Simulation summary

- Bi₂OS₂ [P4/nmm]: r²SCAN's bands fitted to HSE06's (with spin-orbit coupling) band gap of the bands used, in HSE06 with spin-orbit coupling 0.64 eV
- Mg2GeSiN4 [Pmn21]: r²SCAN's bands fitted to HSE06's (with spin-orbit coupling) band gap of the bands used, in HSE06 with spin-orbit coupling 3.96 eV
- silver zinc indium sulfide (AgZn₂InS₄) [I4̄], temperature: 600, bands: hse06, carriers: electrons, doping: 19: r²SCAN's bands fitted to HSE06's (with spin-orbit coupling) band gap of the bands used, in HSE06 with spin-orbit coupling 2.09 eV
- GaO [Imm2]: r²SCAN's bands fitted to HSE06's (with spin-orbit coupling) band gap of the bands used, in HSE06 with spin-orbit coupling 2.82 eV
- Ag₂ZnSiS₄ [Pc]: r²SCAN's bands fitted to HSE06's (with spin-orbit coupling) band gap of the bands used, in HSE06 with spin-orbit coupling 2.95 eV
- barium copper oxide (Ba₄Cu₂O₇) [P2₁/c]: r²SCAN's bands fitted to HSE06's (with spin-orbit coupling) band gap of the bands used, in HSE06 with spin-orbit coupling 2.13 eV
- Cu₂CdSiTe₂Se₂ [Fmm2]: r²SCAN's bands fitted to HSE06's (with spin-orbit coupling) band gap of the bands used, in HSE06 with spin-orbit coupling 1.08 eV
- Ag₂CdSiS₄ [I4̄2m]: r²SCAN's bands fitted to HSE06's (with spin-orbit coupling) band gap of the bands used, in HSE06 with spin-orbit coupling 2.11 eV
- Fe3Al2Si3 [P-1]: r²SCAN's bands fitted to HSE06's (with spin-orbit coupling) band gap of the bands used, in HSE06 with spin-orbit coupling 1.00 eV
- CuGa₂AsTe₂ [I4̄m2]: r²SCAN's bands fitted to HSE06's (with spin-orbit coupling) band gap of the bands used, in HSE06 with spin-orbit coupling 0.77 eV
- magnesium zinc sulfide (MgZn₄S₅) [I4̄], temperature: 600, bands: hse06, carriers: electrons, doping: 19: r²SCAN's bands fitted to HSE06's (with spin-orbit coupling) band gap of the bands used, in HSE06 with spin-orbit coupling 3.61 eV
- calcium cadmium telluride (CaCd₂Te₃) [Cc]: r²SCAN's bands fitted to HSE06's (with spin-orbit coupling) band gap of the bands used, in HSE06 with spin-orbit coupling 2.06 eV
- copper zinc indium sulfide (CuZn₃InS₅) [P1]: r²SCAN's bands fitted to HSE06's (with spin-orbit coupling) band gap of the bands used, in HSE06 with spin-orbit coupling 2.18 eV
- BeCdSi₂As₄ [I4̄]: r²SCAN's bands fitted to HSE06's (with spin-orbit coupling) band gap of the bands used, in HSE06 with spin-orbit coupling 1.70 eV
- bismuth gallium sulfide (BiGa₂S₄) [P4/nnc]: r²SCAN's bands fitted to HSE06's (with spin-orbit coupling) band gap of the bands used, in HSE06 with spin-orbit coupling 2.42 eV
- SiTeS [P2₁/c]: r²SCAN's bands fitted to HSE06's (with spin-orbit coupling) band gap of the bands used, in HSE06 with spin-orbit coupling 2.63 eV